First-principles data

Compound  Case  Functional  Remark  Result
one C atom on free-standing monolayer 1H-WSe2 with two Se vacancies, one in each face and as close as they can be  at the transition state for passing through  r2SCAN+rVV10  bonds of the sheet break open  guest–midplane distance 0.01 angstrom; Bader charge q on the C atom -1.38 e; magnetic moment in the PAW sphere of C 0.00 Bohr magnetons; minimum interatomic distance d_min between guest carbon and the sheet's tungsten 1.95 angstrom; largest shift in position of a sheet atom 0.34 angstrom; sheet deformation energy 1.67 eV
one P atom on suspended monolayer h-BN containing a six-atom single-ring pore edged by 6 atoms, each terminated with one H  at a site where it displaces an atom of the sheet  r2SCAN+rVV10  bonds of the sheet break open  guest–midplane distance 1.66 angstrom; distance to the defect center projected onto the sheet plane 1.50 angstrom; minimum interatomic distance d_min between guest phosphorus and the sheet's hydrogen 1.42 angstrom; minimum interatomic distance d_min between guest phosphorus and the sheet's boron 1.97 angstrom